Simulation summary

MACE-MPA-0 (machine-learned potential) run on InGa3AlSb5 (Imm2), +2.4% biaxial strain in the (001) plane finished: mean atomic volume = 31.6 Å^3/atom